First-principles data

* potassium thulium fluoride (K3TmF6) (P21/c): r²SCAN mean atoms-in-molecules (AIM) charge on K 0.90 e, mean atoms-in-molecules (AIM) charge on Tm 2.33 e, mean atoms-in-molecules (AIM) charge on F -0.84 e
* calcium zirconium nitride (CaZr3N4) (P63/mmc): r²SCAN imaginary dielectric function ε2 (interband only) at 3 eV 1.9, imaginary dielectric function ε2 (interband only) at 5 eV 5.0
* SrMgZn2Al2 intermetallic (P-3m1): r²SCAN unscreened Drude plasma frequency ħω_p 5.05 eV, minimum unscreened plasma energy over polarizations 4.53 eV, energy of the lowest plasmon mode 12.01 eV, Q_LSP (−ε′/ε″) at 633 nm 0.13, absorptance averaged over the solar spectrum in the opaque limit 37 %, visible transmittance T_vis at a film thickness of 10 nm 14 %
* CaIrAl5 intermetallic (P4/mmm): r²SCAN B0 92 GPa
* ScZr2Pt9 intermetallic (P4/mmm): r²SCAN average interband dielectric loss factor ε″ over the 800–2500 nm band 16
* Sr2Au3In4Ga intermetallic (P-4m2): r²SCAN reflectivity (450 nm) 48 %, reflectivity (550 nm) 66 %, reflectivity (633 nm) 70 %, reflectivity (650 nm) 70 %
* TiTa4Nb intermetallic (P-3m1): r²SCAN magnitude of the Ti spin magnetic moment with spin-orbit coupling 0.50 Bohr magnetons, net spin moment with SOC 0.67 μB per formula unit
* lithium lead neptunium selenide (Li3Pb2NpSe6) (C2/m): r2SCAN+rVV10 density of states at the Fermi level 0.30 per eV per atom